We ran DFT (PBEsol) on the band of the twist of CH2 bonded to C and Si (mixed with the rock of CH3 bonded to C; the lower in wavenumber of 2 such; one mode per cell) at the reacting site after the step O-H* + Si(nPr)Cl3 → O-Si(nPr)Cl2* + HCl on alpha-cristobalite SiO2 (101) surface carrying 4.9 × 10¹⁴ single silanols/cm² (simulation cell of 1.6 nm²) (remark: not checked against measurements; the product may have lower forms; rough, from few k-points) and found that its infrared intensity (per cell, summed over both in-plane directions) is 11 km/mol.
We ran rev-vdW-DF2 on the elementary step CHNH* + * → CNH* + H* on Ir(111) and found that its C-H distance in the transition state (breaking bond) is 1.38 Å, its magnitude of the transition state's imaginary frequency (rigid slab) is 514 cm-1, its net Bader charge on the adsorbate in the transition state is -0.36 e and its zero-point correction to the forward barrier is -0.16 eV.
We ran r2SCAN+rVV10 on Ga/F co-doped ZrO2 (antipolar o-phase, Pbca, 3.12% Ga on cation sites, 1.56% F on anion sites) (fully relaxed, single Zr31GaO63F SQS) (remark: not checked against measurements) and found that its energy relative to the polar Pca21 phase is -8.1 meV per formula unit.
When SiCl4 on AlN(0001), top Al atoms three-quarters OH-terminated and one-quarter H2O-terminated (molecular adsorbate, areal density 1.00 nm⁻²) is calculated with ωB97M-V//r2SCAN+rVV10 (remark: not checked against measurements; partly dissociated, with a bond stretched by over 18%; the slab has an unscreened polarization field; the surface is metastable, as it has a lower form; a bond of the surface opens), the adsorption energy (negative if bound) is -0.51 eV.
We ran r2SCAN on r2SCAN+rVV10 geometries on a surface O atom (bonded to 2 H and Hf; donating an H bond to Cl, donating an H bond to O; 0.1 Å below the adsorbate-free surface's top heavy atom) beside intact adsorbed ZrCl4 on amorphous HfO2 with 6.7 OH groups/nm² (coverage 0.84 × 10¹⁴ cm⁻²) (remark: one small patch, and a learned potential made the glass; a bond of the surface opens) and found that its Bader charge of O (ground state) is -1.33 e and its Bader charge of O (with the core hole, counting its charge) is -0.83 e.
When Mo(CO)6 adsorbed on a full inhibitor layer of methanesulfonic acid (bound by MeSO3H + OH* → CH3SO3* + H2O; 3.6 per nm²) on amorphous Al2O3 with 7.2 OH/nm² (in-plane cell area 1.11 nm², pressure of the gas 10 Pa) is calculated with transition-state theory on HSE06-D3(BJ)//r2SCAN+rVV10 (remark: not checked against measurements; one patch of a glass that a learned potential made; the slab has a lower form; with estimated vibrations), the log10 of the equilibrium fractional coverage by the intact molecule, ignoring reactions (250 °C) is -8.1.
We ran transition-state theory on r2SCAN+rVV10 on the reaction N-[C2H6ClSi]* + HfCl4 → N-HfCl3* + [C2H6ClSi]Cl at a full inhibitor layer of dichlorodimethylsilane (bound by SiMe2Cl2 + H* → SiC2H6Cl* + HCl; 2.6 per nm²) on amorphous Si3N4 with 4.3 NH2 and 4.3 NH per nm² (1.16 nm² cell, gas at 10 Pa) (remark: not checked against measurements; a higher saddle may lie on the way; its edge-sharing tetrahedra may be unusually reactive; one patch of a glass that a learned potential made; the slab has a lower form; with estimated vibrations) and found that its log10 of the prefactor of the reaction from the adsorbed state in s⁻¹ (250 °C) is 13.1 and its log10 of the rate constant of the reaction from the adsorbed state in s⁻¹ (250 °C) is -17.8.
When LuCoGa5 [P4/mmm, #123] (after r2SCAN structural relaxation) is calculated with LAK + Boltzmann transport with a constant relaxation time (remark: the same calculation in r2SCAN missed its lab check on Hall coefficients for a constant mean free path; the mean Hall coefficient's sign depends on the scattering that is assumed), the ordinary weak-field Hall coefficient at 295 K (negative if electron-like) (field along a) is 1.30 ×10⁻¹⁰ m³/C, the ordinary weak-field Hall coefficient at 295 K (negative if electron-like) (field along c) is -2.52 ×10⁻¹⁰ m³/C and the ordinary weak-field Hall coefficient at 295 K (negative if electron-like) (averaged over directions) is 0.028 ×10⁻¹⁰ m³/C.
When the separation of gas-phase Cu(NH2) into neutral Cu and NH2 fragments is calculated with PBE0-D3(BJ)//ωB97X-D3(BJ) (remark: not checked against measurements), the bond dissociation energy at 0 K is 2.39 eV.
We ran HSE06-D3(BJ)//r2SCAN+rVV10 on the etch step NF3(g) → F (on 1 Ge) + NF2 (near the surface, with no covalent bond to it) (NF3 breaking its N-F bond) on bare Ge(111), with adatoms and rest atoms (2×2) (1.66 nm² cell) (remark: not checked against measurements) and found that its adsorption energy before reaction (negative if bound) is -0.15 eV.
When 3C-SiC (F-43m) with In on 3.12% of the Si sites (1.5×10²¹ cm⁻³) (periodic array of neutral dopants, at the undoped r2SCAN lattice, no spin-orbit coupling) is calculated with HSE06 on r2SCAN geometries (remark: not checked against measurements; its carriers are neither clearly free nor bound; the valence band edge is ill-defined), the calculated mean energy of the minority-spin impurity band in the gap (above the valence band edge) is 0.29 eV, the calculated bottom of the minority-spin impurity band in the gap (above the valence band edge) is 0.11 eV, the calculated top of the minority-spin impurity band in the gap (above the valence band edge) is 0.39 eV, the filling of the minority-spin impurity band in the gap is 50 %, the share on In of the minority-spin impurity band in the gap is 13 % and the share on In's neighbors of the minority-spin impurity band in the gap is 31 %.
When D022 Al3Hf(112) with a flat, clean surface (116 Å² surface cell) is calculated with DFT (r2SCAN), the relaxation of the top interlayer spacing (negative if it contracts) is -0.9 %.
When the 180° domain wall on (10-10) in wurtzite Ga0.833Y0.167N (the zigzag inversion boundary IDB*, one random arrangement of 216 sites) is calculated with r2SCAN+rVV10, the mean bond length of Ga (inside a domain) is 1.963 Å, the mean bond length of Y (inside a domain) is 2.218 Å, the mean bond length of Ga (at the wall) is 1.957 Å and the mean bond length of Y (at the wall) is 2.244 Å.
We ran r2SCAN with half a core hole on an O atom (neighbours Ga at 1.80 Å (which has 4 O), Zn at 1.94 Å (4 O), In at 2.12 Å (5 O)) in non-crystalline InGaZnO4 formed by cooling at 270 kelvin per picosecond (defect-free quenched configuration #2, spectral broadening 1 eV, measured ZnO peak used as the energy calibration standard) (remark: such values missed their lab check; a learned potential made the glass) and found that its onset of the O K-edge absorption (where the cross-section reaches 0.25 Mb) is 531.82 eV, its centroid of the O K-edge absorption (over 528 to 548 eV) is 538.99 eV, its peak energy of the O K-edge absorption (1st of 3 peaks) is 534.6 eV, its peak energy of the O K-edge absorption (2nd of 3 peaks) is 538.2 eV and its peak energy of the O K-edge absorption (3rd of 3 peaks) is 541.7 eV.
We ran HSE06 on r2SCAN+rVV10 geometries on an unsupported (010) nanosheet comprising 6 cationic layers of m-Hf0.5Zr0.5O2 (P21/c) (alternating Hf and Zr planes, 1 O adsorbed as peroxide on each surface per 27 Å² cell) (remark: not checked against measurements) and found that its surface energy (mean of both faces, relative to the crystal and free O2 at 0 K) is 1.42 J/m2, its energy relative to the bulk monoclinic (P21/c) phase and free O2 at 0 K is 392.0 meV per cation, its energy change from the bare film (per O added as a peroxide, taking up O2, negative if favorable) is 0.106 eV, its magnitude of the difference between its faces' vacuum levels is 0.01 eV and its change in ionisation energy from the bare film (from the bulk band edge, mean of both faces) is -0.02 eV.
When vacant O site near the boundary between non-crystalline Al2O3 and non-crystalline SiO2 (a-SiO2 side, 4.5 Å from interface 2, site with 2 Si nearest neighbors) is calculated with TASK (remark: one site in one model; not converged with the cell's size; the same calculation in HSE06 missed its lab check), the effective correlation energy U (charge +1) is 0.31 eV.
When H loss from SiHCl3* to give SiCl3* and H* on the Si-terminated (111) facet of CoSi2 already carrying 9.0 Cl adatoms per nm² (A = 1.12 nm²) is calculated with harmonic transition-state theory on optB88-vdW//rev-vdW-DF2 (remark: the same calculation in rev-vdW-DF2 missed its lab check on clean surfaces' barriers; the barrier may be too high, as the path starts above the reactants' lowest state; the surface itself rearranges; the layer rearranges into a higher form than its reference, and a lower one may exist; may include a further rebuilding of the surface; may be too fast, as any rise to the separated fragments isn't counted), the log10 of the reaction probability per collision from the gas (300 °C, if the layer doesn't block it) is -24.7.
When the reaction C6H17N2Si* + H2O → SiMe2(NMe2)2 + OH* at a full inhibitor layer of bis(dimethylamino)dimethylsilane (bound by SiMe2(NMe2)2 → SiC6H17N2* + ½ H2; 2.0 per nm²) on Mo(110) (clean surface) (in-plane cell area 1.54 nm², pressure of the gas 10 Pa) is calculated with transition-state theory on r2SCAN+rVV10 (remark: this method missed its lab check on layers' densities and losses; includes a rearrangement of the surface; other bonds change too; the loss may only thin the layer), the log10 of the net rate per site in s⁻¹, ignoring competing reactions (150 °C) is -1.9, the log10 of the net rate per site in s⁻¹, ignoring competing reactions (250 °C) is -1.4, the log10 of the net rate per site in s⁻¹, ignoring competing reactions (350 °C) is -1.1 and the log10 of the net rate per site in s⁻¹, ignoring competing reactions (450 °C) is -0.8.
When a self-supporting film (orientation (111), thickness 1.09 nm) of RuSi [Pm-3m, #221] (13 atomic layers, Si-terminated on both sides, T = 300 K, transport along [10-1], projected onto atomic spheres) is calculated with DFT (r2SCAN), the share of the ballistic conductance (layer 7 from the top, Si) is 3.3 %.
When V_O in amorphous In-Zn-O (In:Zn = 2:1 at. ratio) (168-atom cell, configuration 3, Fermi energy at the conduction band edge, ½O2 reference) is calculated with DFT (r2SCAN) (remark: a learned potential made the glass; not checked against measurements; the neutral vacancy may ionise in a larger cell), the formation energy at the most stable site (charge 0) is 2.11 eV.
When F_O in amorphous Ga-Zn oxide (Ga:Zn = 2:1) (O site, d(O–Ga) = 1.80, 1.84 Å and d(O–Zn) = 2.13 Å in the pristine structure, EF = E_CBM, chemical potentials from ½F2 and ½O2) is calculated with hybrid DFT (HSE06) (remark: a learned potential made the glass; not checked against measurements; one site in one model; the ion has left its site, so it's more like an interstitial near a neutral vacancy), the formation energy (charge -1) is -0.12 eV.
We ran r2SCAN + transition-state theory with a kT/h prefactor on a threefold-coordinated Si atom bonded to two O and one Si near the interface of SiO2 on Si0.75Ge0.25(110) strained to the in-plane lattice constant of Si (1.4 Å into the amorphous SiO2 from interface 1, total charge 0, reaction: Si-H + HF → Si-F + H2) (remark: one path at one site in one model; the products have a lower arrangement; not checked against measurements) and found that its log10 of the zero-point-corrected reverse rate per second (at 125 °C) is -12.9 and its log10 of the zero-point-corrected reverse rate per second (at 400 °C) is -2.1.
When the etch step CHF3(g) → CHF2 (on 1 Si) + F (on 1 Si) (CHF3 breaking its C-F bond) on bare Si(100), with buckled dimers (p(2×2)) (1.18 nm² cell) is calculated with RPBE//r2SCAN+rVV10 (remark: not checked against measurements), the adsorption energy before reaction (negative if bound) is 0.09 eV and the reaction energy (from the separated reactants to the product) is -2.08 eV.
When the Ta_{i} defect in zinc-blende Ge0.5Si0.5 is calculated with DD-RSH-CAM (remark: a lower state may be missing; this method missed its lab check on levels), the zero phonon line (electron capture at charge +1) is 0.56 eV, the relaxation energy (electron capture at charge +1) is 0.13 eV, the mean phonon energy (electron capture at charge +1) is 26 meV, the lower bound on the Huang Rhys factor (electron capture at charge +1) is 4.9, the classical barrier to nonradiative capture (electron capture at charge +1) is 0.36 eV and the emission peak if radiative (electron capture at charge +1) is 0.43 eV.